First-principles data

[r2SCAN+rVV10] a free-standing (100) film of 8 cation layers cut from antipolar orthorhombic (Pbca) HfO2, indexed on a 10.0 × 5.2 × 5.0 Å cell, bare (remark: not checked against measurements): mean interplanar spacing of cation planes 1 and 2 over both film surfaces, indexed from each surface inwards = 2.249 Å, mean interplanar spacing of cation planes 2 and 3 over both film surfaces, indexed from each surface inwards = 2.693 Å, mean interplanar spacing of cation planes 3 and 4 over both film surfaces, indexed from each surface inwards = 2.300 Å, mean interplanar spacing of cation planes 4 and 5 over both film surfaces, indexed from each surface inwards = 2.690 Å
[ωB97M(2)//PBE0-D3(BJ)] the gas-phase reaction [ZnH(vinyl)]2 → 2 ZnH(vinyl) (remark: not checked against measurements): heat of dissociation at 298 K = 39.9 kJ/mol
[PBEsol ΔSCF on r2SCAN+rVV10 geometries] hydroxylated monoclinic ZrO2(-111), with 4.5 bridging OH per nm², N atom (in C7H11HfN; bonded to 2 C and Hf, and to Zr of the surface) of the adsorbed product of the step O-H* + O-Hf(C5H5)(NMe2)2* → (O)2Hf(C5H5)(NMe2)* + HNMe2 (earlier: HfCp(NMe2)3 binds at O-H and loses NMe2 as HNMe2), coverage 0.75 per nm² (remark: its lab check passed, but had no case like this; the product may have lower forms): N 1s XPS peak position on a binding-energy scale zeroed at the adsorbate-free surface's vacuum level and calibrated with one measured line = 403.04 eV
[DFT-HSE06] Si2N2O (Cmc21), vacancy of Si next to interstitial H, charge -2, spin 1/2, about C1 symmetry, nucleus: O with 2 Si at 1.62 to 1.63 Å, 2.7 Å from the atom with the most spin: ¹⁷O hyperfine coupling (Axx + Ayy + Azz)/3 = -2.58 MHz, ¹⁷O dipolar hyperfine coupling T (A∥ = a_iso + 2T) = -1.85 MHz, ¹⁷O quadrupole coupling constant = -5.25 MHz, asymmetry of the EFG tensor = 0.11, Voronoi spin population of the atom = 0.008 electrons, integrated p spin density inside the atomic PAW sphere = 0.007 electrons
[ωB97M-V//ωB97X-D3(BJ)] the gas-phase dissociation SnCp(OH)⁻ (rearranged) → Sn(OH)⁻ + Cp (remark: not checked against measurements): energy of dissociation at 0 K = 2.36 eV
[HSE06 on r2SCAN geometries] amorphous oxide of In and Zn in the atomic ratio 1:3, In atom (bonded to 5 O; 2.79 Å from the defect) at interstitial H (charge -1; as a hydroxyl; nearest metals Zn at 2.2 Å, Zn at 2.3 Å, Zn at 2.4 Å, Zn at 2.6 Å and In at 2.8 Å) (remark: such values missed their lab check, which had only other elements; a learned potential made the glass; it may ionize in a larger cell; metals trap two of the electrons, and in HSE06 such forms are almost never as stable as charge +1): nuclear quadrupole interaction constant C_Q(¹¹⁵In) = -291 MHz
[r2SCAN-D4/SMD//B3LYP-D4 with no outer waters] aqueous conversion of [Ti(C4H6NO4)(OH)3(H2O)] (distorted octahedral, singlet, ligand bound by 1 amine N and 1 carboxyl O, protonated at carboxyl O) to [Ti(C4H5NO4)(OH)2(H2O)] (octahedral, singlet, ligand bound by 1 amine N and 2 carboxyl O), balanced by liquid water; ligand, in any protonation state: L-aspartate (remark: not checked against measurements): standard Gibbs free energy change at 25 °C = -17.0 kJ/mol
[DFT-r2SCAN] WSi2 (I4/mmm), freestanding NW (wire axis ∥ [001], D = 0.77 nm), W9Si18 per period, 27 atoms in total (remark: not checked against measurements; magnetic here, unlike the bulk, perhaps spuriously; not relaxed again in its lowest spin state): excess energy with respect to bulk at 0 K = 1.069 eV per atom, effective surface energy γ_eff at 0 K (excess energy per nominal area) = 2.45 J m-2